Computed values

We ran LDA+SOC on NiAu (P4/nmm, no. 129) (external pressure of 6 GPa) and found that its magnetization M is 0.20 μ_B/atom.
When ordered SnS1.75Te0.25 (Pm, no. 6) is calculated with r2SCAN (remark: doubtful: it includes the strain energy of another functional's geometry), the enthalpy of formation is -0.44 eV atom⁻¹.
We ran PBEsol on Ti3IrCo2 (P4/mmm, no. 123) and found that its average DOS within approximately ±0.2 eV of the Fermi level is 1.115 states/eV per atom, its spin polarization near the Fermi level is 3.06 %, its G_VRH is 60.31 GPa, its Young's modulus (Voigt–Reuss–Hill average) is 164.3 GPa, its elastic stiffness c11 is 274.5 GPa and its elastic stiffness c12 is 130.1 GPa.
When LaPd2Ga (R-3m, no. 166) is calculated with SCAN+rVV10, the mean atomic volume is 20.3 Å^3/atom.